| formula | system | functional | remark | result |
|---|---|---|---|---|
| self-trapped-hole peroxide state (q = +2) in a-In-Ga-Zn-O with In:Ga:Zn = 3:1:1 | charge +2, as a peroxide ion, with O bonded to In at 2.21 Å, Zn at 2.27 Å, and O bonded to In at 2.23 Å, In at 2.28 Å | r2SCAN | a learned potential made the glass; the holes would rather be in the valence band | O-O bond length 1.503 Å; highest harmonic wavenumber of the defect's atoms, with the host held 829 cm-1; mean Bader charge of that O -0.72 e |
| amorphous InGaZnO_x (In/Ga/Zn molar ratio 1/3/6) | Zn atom (bonded to 5 O at 1.96 to 2.35 Å), undefected host, quenched structure no. 2 | HSE06 on r2SCAN geometries | such values missed their lab check; a learned potential made the glass; the sign means little, as η is near 1 | quadrupole coupling C_Q of ⁶⁷Zn -17.4 MHz |
| low-cristobalite SiO$_2$(101) with 4.9 single silanol groups per square nanometre | reaction O-SiH(NMe2)2* + NH3 → O-SiH(NH2)(NMe2)* + HNMe2 (co-reactant's ligand exchange; following O-H* + SiH(NMe2)3 → O-SiH(NMe2)2* + HNMe2; the grafted Si is bonded to one O of the surface), lateral cell area of 1.63 nm² | HSE06-D3(BJ)//r2SCAN+rVV10 | r2SCAN+rVV10 missed its lab check on barriers; a higher saddle may lie on the way; the saddle covers only a later part of the step; the saddle may be that of another motion | activation barrier (from the adsorbed state) 0.70 eV; transition-state energy (relative to the separated reactants) -0.01 eV; reverse barrier (from the adsorbed products) 0.54 eV; overall barrier (largest rise from any state to a later one, desorption included) 0.93 eV |
| clean Si(001)-2×1, with one Sn atom just under the site | reaction SiH4(g) → SiH3* + H* (dissociative adsorption) at the two atoms of one dimer (bare Si and bare Si), 2.36 nm² cell | transition-state theory on HSE06-D3(BJ)//r2SCAN+rVV10 | r2SCAN+rVV10 missed its lab check on barriers | log10 of the rate of crossing the barrier in s⁻¹ (from the gas at 1 Torr, per free site, 400 °C) 4.1; log10 of the rate of crossing the barrier in s⁻¹ (from the gas at 1 Torr, per free site, 600 °C) 3.8; log10 of the rate of crossing the barrier in s⁻¹ (from the gas at 1 Torr, per free site, 800 °C) 3.7; log10 of the rate of crossing the barrier in s⁻¹ (from the gas at 1 Torr, per free site, 1000 °C) 3.7; log10 of the rate constant of crossing the barrier in s⁻¹ (from the adsorbed state, 400 °C) 10.3; log10 of the rate constant of crossing the barrier in s⁻¹ (from the adsorbed state, 600 °C) 10.7 |
| InGaZnO$_4$ (amorphous) | O atom (bonded to 3 In and 1 Ga; 3.07 Å from the defect) at interstitial H (charge -1; as H on metal; nearest metals In at 1.8 Å, In at 1.8 Å, Ga at 2.7 Å, Ga at 3.1 Å and In at 3.2 Å) | LAK on r2SCAN geometries | such values missed their lab check; a learned potential made the glass; usually not the lowest form at this charge | quadrupole coupling C_Q of ¹⁷O 1.58 MHz |
| a free-standing (001) film of 6 cation layers cut from brookite (Pbca) TiO2 | indexed on a 9.2 × 5.4 × 5.1 Å cell, with 2 NH3 taken up on each face per 50 Å² cell | r2SCAN on r2SCAN+rVV10 geometries | not checked against measurements; these methods wrongly put other TiO2 phases below rutile | energy relative to the bulk rutile (P42/mnm) phase and free NH3 at 0 K 98.0 meV per cation; energy of the crystal that it was cut from relative to the bulk rutile (P42/mnm) phase -28.7 meV per cation |
| isolated slab with 6 metal-atom layers built from bulk P42/nmc HfO$_2$ in the (001) orientation | planes indexed using lattice constants 3.6, 3.6, 5.2 Å, after adsorption of 2 NH$_3$ on each face of the 25 Å² cell | PBEsol on r2SCAN+rVV10 geometries | not checked against measurements; it may have no barrier to the lower form; sensitive to the arrangement of H; only metastable | magnitude of the difference between its faces' vacuum levels 0.01 eV |
| non-crystalline In-Zn oxide of metal composition In:Zn = 1:2 | O atom (bonded to 2 In and 1 Zn at 1.97 to 2.16 Å), undefected host, quenched structure no. 1 | r2SCAN | such values missed their lab check; a learned potential made the glass | quadrupole coupling C_Q of ¹⁷O 2.62 MHz; field-gradient asymmetry η 0.77 |
| InP(110) slab, initially bare, with Cl surface coverage of 12.2 atoms per square nanometre | reaction 1/2 Cl2(g) → Cl(surface), A = 1.47 nm² per surface cell | r2SCAN+rVV10 | this method missed its lab check on metals; a rebuilt layer, which a real surface needn't reach | mean reaction energy (from zero up to this coverage) -1.76 eV; mean reaction energy (from 10.9 per nm² up to this coverage) -2.07 eV |
| 4H-silicon carbide | Al$_\text{Si}$ center, 4H, hex. Si site, net charge -1, 1E+20 defects/cc, 300 K, relaxation-time approx., excl. free-carrier scattering | r2SCAN + T-matrix and Boltzmann transport | this method missed its lab check on dopants that give free carriers; the defect's scattering is probably a little low | phonon frequency (below which 50% of the heat is carried) 4.5 THz; phonon mean free path (below which 50% of the heat is carried) 930 nm |
| *BHCl$_2$ → *BHCl + *Cl over Mo(110) | - | rev-vdW-DF2 | - | Cl-B distance in the transition state (breaking bond) 2.17 Å; magnitude of the transition state's imaginary frequency (rigid slab) 157 cm-1; net Bader charge on the adsorbate in the transition state -0.95 e; zero-point correction to the forward barrier -0.03 eV |
| Ta(CH$_3$)$_4$Cl* → Ta(CH$_3$)$_3$Cl* + CH$_3$* on Al-terminated Al$_3$Ta(110) | - | RPBE//rev-vdW-DF2 | this method puts whole depositions too far uphill | reaction energy (each species adsorbed separately) -1.17 eV |